Simulation summary

[MACE-MPA-0 (machine-learned potential)] As2GeO5 (Cmc2_1, No. 36): lowest optical phonon at the zone centre (negative if imaginary) = 44.57 cm⁻¹
[WC] B8 BaO, +2.4% uniaxial strain along [1-100], other dimensions held: lowest optical phonon at the zone centre (negative if imaginary) = 80.46 cm⁻¹